Computed values

compound; symmetry; method; E_form [eV/atom]
Pb3Sb2Te6; #10; r2SCAN+rVV10; -0.30
Zr5Ti9S28; #10; r2SCAN+rVV10; -1.60
Tl8Se7; Fm-3m; DFT-r2SCAN; -0.31
ordered Ge0.5Si0.5Cl2; #38; r2SCAN+rVV10; -1.04
GaTeCl; P63mc; r2SCAN+rVV10; -0.84
CsLiWO4; #173; DFT-HSE06; -2.27
RaNbO3; #221; DFT-r2SCAN; -3.01
Tl3TmU3O12; R-3m; DFT-r2SCAN; -2.82
SrMg2Bi2; #164; r2SCAN+rVV10; -0.75
Na2ZnBeF6; #225; r2SCAN+U; -2.94
delafossite-type CuNbN2; -; DFT-r2SCAN; -0.58
Cu6Sb; #123; DFT-PBEsol; 0.09
ScAlO3; #12; DFT-r2SCAN; -3.55
Li2Mg2In; #166; DFT-r2SCAN; -0.22
Li2Ag; #191; DFT-r2SCAN; -0.13
Ba2YPaO6; #148; DFT-r2SCAN; -3.64